DFT results

bare CoSi₂(111) with the surface stacking sequence Si/Co/Si, reaction SiMe3(NMe2) → SiMe3* + NMe2* (SiMe3(NMe2) = (dimethylamino)trimethylsilane), in-plane cell area 1.10 nm² by r2SCAN+rVV10 → net Bader charge of the reacting Si atom at the TS 2.47 e, net Bader charge of the reacting N atom at the TS -1.45 e
second transition state in the aqueous cleavage of the Si-N bond of SiH(NH2)2-NHSiH3 (a cluster model of hydrogen-rich nitride or polysilazane) by H3PO4, 3 further explicit waters, etchant at 1 mol/L, associative path; at this point: 2 H transfers by ωB97M-V/SMD//B3LYP-D4 → Wiberg bond order (WBO) of the silicon–nitrogen bond to the leaving group 0.79, q_IAO(central Si) 1.51 e, IAO charge on the leaving N -1.17 e
gaseous TaH2Cl3⁻, doublet, anion of: trichlorodihydridotantalum by ωB97X-D3(BJ) → distance between the central Ta atom and a coordinating H atom 1.772 Å, shortest center-to-ligand Ta-Cl distance 2.337 Å, max. central atom-ligand distance d(Ta-Cl) 2.405 Å, smallest Cl–Ta–Cl valence angle 99 °, θ_max(Cl–Ta–Cl) 163 °, smallest chlorine–tantalum–hydrogen angle 85 °
loss of one H atom from adsorbed Mo(OH) to the surface, forming MoO* and H*, on Si-terminated MoSi₂(112) in the tetragonal phase by rev-vdW-DF2 (remark: this method missed its lab check) → ETS − EIS, with the adsorbed reactant as initial state 1.32 eV
gaseous WFCl3, name: trichlorofluorotungsten by ωB97X-D3(BJ) → Hirshfeld charge of the tungsten atom 0.58 e, Hirshfeld charge of the fluorine atom -0.19 e, charge on each chlorine atom by Hirshfeld partitioning -0.13 e, Hirshfeld spin population on the W atom 1.51, Hirshfeld spin population on the F atom 0.08, Hirshfeld spin population on each Cl atom 0.14
gas-phase ion-pair formation e⁻ + MoCl3(OiPr) → MoCl3⁻ + OiPr⁺ (rearranged) + e⁻ by PBE0-D3(BJ)//ωB97X-D3(BJ) (remark: not checked against measurements) → minimum energy thermochemically required for the reaction at 0 K 6.59 eV
gas-phase dissociative attachment (e + Nb(SH) → SH + Nb⁻) by PBE0-D3(BJ)//ωB97X-D3(BJ) (remark: not checked against measurements; an atom's spin-orbit lowering may be too small) → minimum energy thermochemically required for the reaction at 0 K 3.05 eV
MoF₂* dissociation to MoF* + F* at the (110) surface of molybdenum by rev-vdW-DF2 (remark: this method puts whole depositions too far uphill) → reaction energy at infinite separation of the adsorbed species 0.30 eV
gaseous BiMe2(OEt) by PBE0-D3(BJ) → μ 1.97 D, E(HOMO) -7.01 eV, calculated HOMO-LUMO energy gap 6.38 eV, E_ZPE 370.1 kJ mol⁻¹, standard-state entropy at 298 K 432 J/(mol K), harmonic frequency of the mode with the highest IR intensity 1140 cm-1
underdense amorphous InGaZnO₄ of density 5.24 g/cm³, O atom (neighbours Zn at 1.97 Å (which has 4 O), In at 2.07 Å (5 O), In at 2.21 Å (6 O); 2.57 Å from the defect) at interstitial H (charge 0; as H on metal; nearest metals Zn at 1.7 Å, Zn at 1.8 Å, In at 3.0 Å, Zn at 3.1 Å and Ga at 3.5 Å) by HSE06 on r2SCAN geometries (remark: a learned potential made the glass; the structure isn't a minimum in HSE06; this form is never the stable one in HSE06) → s-orbital spin population in the atom's PAW sphere 0.003 electrons, p spin population ρp inside the atom's PAW sphere 0.061 electrons
gas-phase reaction CH2CHOH → C2H2 + H2O by r2SCAN+rVV10//PBE0-D3(BJ) (remark: the same calculation in ωB97M-V missed its lab check on main-group barriers) → enthalpy of activation at 298 K for a single step 323.6 kJ mol⁻¹
ZrO₂:Ga (6.25 cat%) in the monoclinic P21/c phase with compensating V_O on 1.56% of sites, in-plane cell vectors of the polar phase's (001) plane scaled by -1% biaxial strain, own orientation of lowest energy, one special quasi-random Zr₃₀Ga₂O₆₃ cell by r2SCAN+rVV10 → average Bader charge of Ga 2.00 e, average Bader charge of Zr 2.68 e, average Bader charge of O -1.34 e
2×1-reconstructed Si(001) with all other surface sites terminated by Cl, reaction In(CH3)3(g) → In(CH3)2* + CH3* (dissociative adsorption) at the two atoms of one dimer (bare Si and bare Si), A_cell = 2.36 nm² by r2SCAN+rVV10 → zero-point correction to the reaction energy (from the separated reactants to the product) 0.11 eV
gas-phase negative ion formation via e⁻ + RhOBr₂ → RhOBr⁻ + Br by B2GP-PLYP-D3(BJ)//ωB97X-D3(BJ) (remark: not checked against measurements) → minimum energy thermochemically required for the reaction at 0 K -0.25 eV
pristine Ru(0001), reaction Ti(NMe2)4 → Ti(NMe2)3* + NMe2* (Ti(NMe2)4 = tetrakis(dimethylamido)titanium), in-plane cell area 1.01 nm² by RPBE//r2SCAN+rVV10 (remark: r2SCAN+rVV10 missed its lab check on barriers; crowded by its periodic images) → barrier height measured from the adsorbed state 0.70 eV
monoclinic Ga₂O₃, complex formed by a N-for-O substitution and an O vacancy, defect charge -1, O_4c and O_3c sites, C1 point symmetry by RPBE at r2SCAN's lattice → length of the shortest N–Ga bond at the defect center 1.853 Å
GaAs (F-43m) with Sn replacing 1.56% of the Ga atoms (3.4×10²⁰ cm⁻³), periodically doped with neutral impurities, r2SCAN cell parameters from before doping, excluding SOC by TASK on r2SCAN geometries (remark: the same calculation in HSE06 missed its lab check) → calculated shift in band-gap energy when the undoped host is given as many electrons, balanced by a uniform positive background charge -0.006 eV
reaction of [Mg(H₂O)₆]²⁺ with C₆H₄O₂²⁻ in water to give [Mg(C₆H₄O₂)(H₂O)₄] and 2 H₂O, ligand, in any protonation state: catecholate by ωB97M-V/SMD//B3LYP-D4 with no outer waters (remark: this method missed its lab check; the method's mean absolute error on like measurements is 8.1 log units) → decadic logarithm of the complexation constant at 25 °C 20.4, standard Gibbs free energy of reaction at 25 °C -116.5 kJ mol⁻¹
Hg₃Li (#194), after r2SCAN structural relaxation by r2SCAN + Boltzmann transport with a constant mean free path (remark: this method missed its lab check) → apparent carrier concentration from the magnitude of the mean Hall coefficient at 295 K 4.75 ×10²² cm⁻³, μH/λ at 295 K (mean free path λ in nm) 0.991 cm²/(V s)
the gas-phase reaction PtI4 → PtI3 + I by ωB97M(2)//PBE0-D3(BJ) (remark: not checked against measurements; the program warned about an electronic state; a species has a lower, rearranged form) → bond dissociation enthalpy at 298 K 124.8 kJ mol⁻¹
bare Cu(111), C atom (bonded to H, 2 C and Hf; one of 5 alike) of intact adsorbed HfCp(NMe2)3, coverage 0.67 per nm² by r2SCAN+rVV10 → C-H bond distance 1.08 Å, shortest C–C bond 1.41 Å, length of the longest carbon–carbon bond 1.42 Å, C-Hf bond distance 2.55 Å, height above the topmost non-hydrogen atom of the adsorbate-free surface 5.3 Å
gas-phase reaction AsCl2 → AsCl + Cl by ωB97M-V//PBE0-D3(BJ) → bond dissociation enthalpy at 298 K 309.4 kJ mol⁻¹, ΔrG (298 K, 1 bar) 276 kJ mol⁻¹, ΔrG (500 K, 1 bar) 253 kJ mol⁻¹, ΔrG (700 K, 1 bar) 229 kJ mol⁻¹
Cr single atom on defective free-standing 1H-MoSe₂ monolayer with a seven-atom vacancy (1 Mo + its 6 Se neighbours) by HSE06+rVV10 on r2SCAN+rVV10 geometries (remark: not checked against measurements; the empty opening is metastable; a trap on the path costs more to leave; assumes that the spin changes freely; leaving the opening costs more) → through-plane migration barrier across the sheet from the landing site 0.22 eV
quartz (O₂Si) (#154), complex formed by a Zr-for-Si substitution and a H interstitial defect, charge 0, spin 1/2, about C1 symmetry, nucleus: H with 1 O at 0.98 Å, part of the defect, 2.86 Å from the atom with the most spin by hybrid DFT (HSE06) (remark: this charge is never the stable one) → ¹H Fermi contact coupling 58.9 MHz, ¹H dipolar hyperfine coupling T (A∥ = a_iso + 2T) 2.19 MHz, spin density integrated over the atom's Voronoi cell 0.023 electrons, s-orbital spin population in the atom's PAW sphere 0.014 electrons
gas-phase oxidative addition Rh(acac)(CO) + N2H4 → Rh(acac)(NH2)2(CO), acac: acetylacetonate by PW6B95-D3(BJ)//ωB97X-D3(BJ) (remark: the same calculation in ωB97M-V missed its lab check on transition metals' reaction enthalpies) → ΔHr(T = 298 K) -102.0 kJ mol⁻¹
amorphous In-Ga-Zn oxide (In:Ga:Zn = 1:1:4), O atom (bonded to 4 Zn; 3.26 Å from the defect) at an O vacancy holding one H (charge -1; as H on metal; the missing O was bonded to 4 Zn; nearest metals Zn at 1.1 Å, Zn at 1.6 Å, Zn at 2.2 Å, Zn at 3.2 Å and Zn at 3.3 Å) by HSE06 on r2SCAN geometries (remark: such values missed their lab check; a learned potential made the glass; metals trap two of the electrons, and in HSE06 such forms are almost never as stable as charge +1; includes a lasting rearrangement of the glass) → ¹⁷O C_Q -2.19 MHz
step c-[CH(O)CH₂CH₂CHCHCH₂CH₂CH](ad) → cod(ad) + O(ad) on the (211) facet of Ir, cod: 1,5-cyclooctadiene by rev-vdW-DF2 (remark: not checked against measurements) → reaction energy at infinite separation of the adsorbed species -0.90 eV
N-substituted t-phase Hf₀.₅Zr₀.₅O₂ (space group P42/nmc), 6.25% of anion sites N, 3.12% of O sites vacant for charge compensation, no applied stress, one SQS realization with cell contents Hf₁₆Zr₁₆O₅₈N₄ by r2SCAN+rVV10 (remark: the tetragonal cell is distorted, and is tetragonal only on average; the cell is held, and may deform if free) → ⟨Z*⟩ of Hf 5.26 e, ⟨Z*⟩ of Zr 5.36 e, ⟨Z*⟩ of O -2.70 e, ⟨Z*⟩ of N -3.37 e
Sr-doped polar orthorhombic HfO₂ (Pca2₁) with Sr on 3.12% of cation sites and charge-compensating vacancies on 1.56% of O sites, in-plane cell vectors of the polar phase's (001) plane scaled by -1% biaxial strain, own orientation of lowest energy, one special quasi-random Hf₃₁SrO₆₃ cell by HSE06 on r2SCAN+rVV10 geometries (remark: not checked against measurements) → total energy relative to the ferroelectric orthorhombic (Pca2_1) film 0.0 meV per formula unit
gas-phase reaction MoF3Cl2 → MoF3Cl + Cl by PBE0-D3(BJ) → r(Mo-Cl), leaving ligand, reactant geometry 2.281 Å, total bond order to the leaving ligand (Wiberg-Mayer analysis) 0.91, inverse compliance constant of the breaking bond 243 N/m, Q_Bader(L), L = leaving ligand, reactant geometry -0.49 e, electronic dissociation energy with fragments kept at their geometries in the reactant 320 kJ mol⁻¹
gas-phase reaction ReCp(vtms)(CO)2 → ReCp(CO)2 + SiMe3(vinyl), vtms: vinyltrimethylsilane by a collision-limit estimate on PBE0-D3(BJ) (remark: not checked against measurements) → log10 of the upper-bound first-order rate constant (s⁻¹) in the high-pressure limit at 200 °C -5.3, log10 of the upper-bound first-order rate constant (s⁻¹) in the high-pressure limit at 300 °C -0.8, log10 of the upper-bound first-order rate constant (s⁻¹) in the high-pressure limit at 400 °C 2.3
the reaction SiCl2N(C(CH3)(NCH(CH3)2))(CH(CH3)2)* → iPr-amd* + SiCl2* on Ni/Si-terminated NiSi(111), iPr-amd: N,N'-diisopropylacetamidinate by optB88-vdW//rev-vdW-DF2 (remark: the same calculation in rev-vdW-DF2 missed its lab check) → ETS − EIS, with the adsorbed reactant as initial state 0.99 eV